Simulation summary

[optB88-vdW] TiSn2Se6 [P-3m1], In substituting for Sn, 1 in 8: calculated gap between filled and empty levels = 0.000 eV
[HSE06] Ge3Si5 [P3m1], neutral Ge vacancy (site 1 of 3), 32-atom cell (remark: doubtful: the moment doesn't fit the electron count, so bands are partly filled on this k-mesh): calculated gap between filled and empty levels = 0.000 eV, net spin moment of the cell = 0.547 μB, largest spin moment on one atom = 0.136 μB
[HSE06] BiSb3Se3Te3 [Cm, #8]: calculated gap between filled and empty levels = 0.153 eV
[PBEsol] chalcopyrite silver selenogallate [I-42d, #122], Se-site Sb, x_Sb = 25% (remark: doubtful: the moment doesn't fit the electron count, so bands are partly filled on this k-mesh): calculated gap between filled and empty levels = 0.000 eV
[HSE06] ZrSnS3Se [P3m1, #156], Sn-site Sb, site fraction 1/4 (remark: doubtful: the step to a band edge, which was taken from another method's bands, may not hold here): calculated gap between filled and empty levels = 0.000 eV
[PBE] GaAs (gallium monoarsenide) [I-4m2, #119], As-site Ge, doped with 6.25% germanium and biaxially strained by +1% in the (001) plane: calculated gap between filled and empty levels = 0.000 eV
[PBE] Cu2FeSnS4 [Fmm2]: calculated gap between filled and empty levels = 0.000 eV
[PBE] SnSi2Ge3 [Imm2], neutral Ge vacancy (next to 2 Ge and 2 Sn), 30-atom cell: calculated gap between filled and empty levels = 0.000 eV